Calculated properties

## indium replacing silicon at site 4 (surrounded by 1 Ti and 4 Si) in atomic plane 2 of sample 19 of an amorphous Ti₀.₅₀Si₀.₅₀ contact on silicon
r²SCAN (unrelaxed) results
segregation energy from the bulk: -0.94 eV
shift of the electron barrier: 0.316 eV

## O/W(110) (30 L O₂ at 600 K)
kinetic Monte Carlo on the mean of r²SCAN and BEEF-vdW results
oxygen coverage: 0.68 ML